First-principles data

According to rSCAN, GaAlS3 (Cmc21) (remark: doubtful: it includes the strain energy of another functional's geometry) has an enthalpy of formation of -1.05 eV atom⁻¹. According to rMS-RPBEl, LiLaPtSn (F-43m) (remark: doubtful) has an electron band mass of 0.53 m₀. According to MACE-MPA-0 (machine-learned potential), Cs2Hg3Pb2S8 (P-1) has a lowest optical-branch frequency at the BZ center (negative for an imaginary mode) of 21.60 1/cm. According to PBEsol+D3(BJ), Au3AgZn4 (R-3m) has an electronic density of states near the Fermi level (within about 0.2 eV) of 0.241 states/eV per atom. At the hybrid DFT (HSE06) level, InAl4P5 (I-4m2) shows an enthalpy of formation of -0.65 eV atom⁻¹. At the SOGGA level, chalcopyrite CuInS2 (+3% equibiaxial strain in (001), other strain components zero) shows a lowest optical-branch frequency at the BZ center (negative for an imaginary mode) of 73.69 1/cm. According to DFT (r2SCAN), CuHg2BS4 (I-4) ([100] axis strained uniaxially by +1.5%) (remark: without LO-TO splitting) has a highest Γ-point phonon frequency of 596 1/cm. According to DFT (PBEsol), CaHfO3 (R3c) has an average volume per atom of 12.9 Å³ per atom. According to BLYP, Mg2TiCu (I4/mmm) has a computed band gap of 0.00 eV. At the hybrid DFT (HSE06) level, InB3Sb4 (Cm) shows an average volume per atom of 21.5 Å³ per atom. At the optB88-vdW level, Hg3Sb2AsP3 (Cm) (remark: doubtful: it includes the strain energy of another functional's geometry) shows an enthalpy of mixing ΔH_mix from the R3m end members HgAsP and HgSbP of 2.297 meV atom⁻¹. At the vdW-DF level, SbInS3 (R3c) shows a lowest optical-branch frequency at the BZ center (negative for an imaginary mode) of 44.00 1/cm. At the DFT (PBEsol) level, Ti5Mo (P4/mmm) shows an electronic density of states near the Fermi level (within about 0.2 eV) of 1.919 states/eV per atom. At the DFT (PBEsol) level, BaSn3Te4 (Pm-3m) shows an incompressibility of 43 GPa. According to HSEsol, NbZr2C (Cmcm) has an average volume per atom of 16.2 Å³ per atom. According to M11, Cs3At2IBr3Cl3 (Cm) (on the lattice of Fr3At2IBr3Cl3) has a computed band gap of 7.67 eV. According to DFT (PBEsol), Cd2Be2S3Se (Amm2) has a directionally averaged hole effective mass (harmonic mean) of 0.397 m₀, a shear modulus (VRH average) of 30.46 GPa, a modulus of elasticity (Hill average) of 80.19 GPa, a maximum zone-centre vibrational frequency of the computational cell of 531.3 1/cm, a Hill-averaged Poisson ratio of 0.316 and an isotropic aggregate V_P of 5.061 km/s. At the hybrid DFT (HSE06) level, Sr3Zn (P4/mmm) (remark: doubtful: it includes the strain energy of another functional's geometry) shows an enthalpy of formation of -0.07 eV atom⁻¹. According to HSE06+BSE, SrSc2O4 (C2/m) has a lowest direct exciton binding energy of 1.016 eV, an E_opt (first bright exciton) of 4.338 eV and a refractive index n at 589 nm with electron-hole interaction of 2.010. According to DFT (LDA), BiInSe2 (R3m) (remark: doubtful: it includes the strain energy of another functional's geometry) has an enthalpy of formation of -0.28 eV atom⁻¹. At the DFT (PBEsol) level, TiAu2Ga (P63/mmc) shows an incompressibility of 150 GPa. At the SevenNet-l3i5 (machine-learned potential) level, ZnHgSeTe (Cm) shows an enthalpy of formation of -0.34 eV atom⁻¹. According to SevenNet-l3i5 (machine-learned potential), PdNiGe (P4/nmm) ([001] axis strained uniaxially by -0.5%) has an average volume per atom of 13.9 Å³ per atom. According to PET-OMAD-S (machine-learned potential), SrAgIn (Imm2) (-2.25% biaxial strain in the (001) plane) has a lowest optical-branch frequency at the BZ center (negative for an imaginary mode) of 54.66 1/cm.